{"compound": "tetragonal rutile tin dioxide", "system": "substitutional Bi on the Sn site, overall spin moment 0 μB when the defect charge is +1, 1 μB when it is 0", "method": "DFT-HSE06", "remark": "from an extrapolated curve; such values missed their lab check", "reorganization energy in charge state 0, from the optimized geometry of charge state +1 [eV]": 0.84, "electron–phonon coupling strength (Huang–Rhys factor) in charge state 0, from the geometry of charge state +1": 14}
{"compound": "monoclinic hafnium oxide", "space_group": "P2₁/c", "system": "complex of interstitial H and substitutional Ti on the Hf site, net magnetization 1 μB (q = 0), 0 μB (q = -1), metastable geometry for q = 0", "method": "HISS", "remark": "one charge is never the lowest (negative U); a lower electronic state was found; such values missed their lab check", "reorganization energy in charge state 0, from the optimized geometry of charge state -1 [eV]": 3.90, "reorganization energy in charge state -1, from the optimized geometry of charge state 0 [eV]": 2.23}
{"compound": "β-gallium oxide", "system": "complex of interstitial H and substitutional S on the O site, O site with 3 Ga ligands, mean bond length 1.91 Å, net spin moment 0 μB when the charge is +3 and 1 μB when it is +2", "method": "DD-r²SCAN", "remark": "a lower electronic state was found; one charge is never the lowest (negative U); the pair isn't bound at some charges; such values missed their lab check", "reorganization energy in charge state +3, from the optimized geometry of charge state +2 [eV]": 3.19}
{"compound": "wurtzite AlN", "space_group": "P63mc", "system": "C on Al's site, net spin 1 μB at charge 0 and 0 μB at charge -1", "method": "DFT-HSE06", "remark": "such values missed their lab check", "reorganization energy in charge state 0, from the optimized geometry of charge state -1 [eV]": 1.67, "electron–phonon coupling strength (Huang–Rhys factor) in charge state 0, from the geometry of charge state -1": 33, "effective phonon energy ħΩ in charge state 0, along the 0/-1 configuration coordinate [meV]": 48, "reorganization energy in charge state -1, from the optimized geometry of charge state 0 [eV]": 1.53, "electron–phonon coupling strength (Huang–Rhys factor) in charge state -1, from the geometry of charge state 0": 19, "effective phonon energy ħΩ in charge state -1, along the 0/-1 configuration coordinate [meV]": 77}
{"compound": "sinoite (disilicon dinitride oxide)", "system": "substitutional Sc on the Si site, overall spin moment 1 μB when the defect charge is 0, 0 μB when it is -1", "method": "DFT-r2SCAN", "remark": "from an extrapolated curve; such values missed their lab check", "reorganization energy in charge state 0, from the optimized geometry of charge state -1 [eV]": 0.47, "electron–phonon coupling strength (Huang–Rhys factor) in charge state 0, from the geometry of charge state -1": 11}
{"compound": "germanium (Ge)", "system": "complex of an Al substitutional and an Al substitutional, overall spin moment 0 μB when the defect charge is 0, 1 μB when it is -1", "method": "DFT-HSE06", "remark": "the pair isn't bound at some charges; one charge would lose its carrier to a band; such values missed their lab check", "reorganization energy in charge state 0, from the optimized geometry of charge state -1 [eV]": 0.00, "electron–phonon coupling strength (Huang–Rhys factor) in charge state 0, from the geometry of charge state -1": 0.22, "effective phonon energy ħΩ in charge state 0, along the 0/-1 configuration coordinate [meV]": 15, "reorganization energy in charge state -1, from the optimized geometry of charge state 0 [eV]": 0.10, "electron–phonon coupling strength (Huang–Rhys factor) in charge state -1, from the geometry of charge state 0": 4.4, "effective phonon energy ħΩ in charge state -1, along the 0/-1 configuration coordinate [meV]": 23}
{"compound": "antiferrodistortive strontium titanate", "system": "substitutional Cu on the Ti site, net magnetization 1 μB (q = 0), 2 μB (q = -1), metastable geometry for q = 0", "method": "HISS", "remark": "may be a broken-symmetry spin state; depends on the cell's size; may include a distortion of the host itself; such values missed their lab check", "reorganization energy in charge state 0, from the optimized geometry of charge state -1 [eV]": 0.96, "electron–phonon coupling strength (Huang–Rhys factor) in charge state 0, from the geometry of charge state -1": 22, "effective phonon energy ħΩ in charge state 0, along the 0/-1 configuration coordinate [meV]": 35, "effective phonon energy ħΩ in charge state -1, along the 0/-1 configuration coordinate [meV]": 36}
{"compound": "4H-silicon carbide", "space_group": "P6₃mc", "system": "complex of a C vacancy and Si on the C site, hk configuration on the C sublattice, M = 1 μB (q = +1) and 0 μB (q = 0), metastable geometry in the +1 charge state", "method": "DD-r²SCAN", "remark": "such values missed their lab check", "reorganization energy in charge state +1, from the optimized geometry of charge state 0 [eV]": 0.59, "electron–phonon coupling strength (Huang–Rhys factor) in charge state +1, from the geometry of charge state 0": 15, "effective phonon energy ħΩ in charge state +1, along the +1/0 configuration coordinate [meV]": 36, "reorganization energy in charge state 0, from the optimized geometry of charge state +1 [eV]": 0.59, "electron–phonon coupling strength (Huang–Rhys factor) in charge state 0, from the geometry of charge state +1": 14, "effective phonon energy ħΩ in charge state 0, along the +1/0 configuration coordinate [meV]": 38}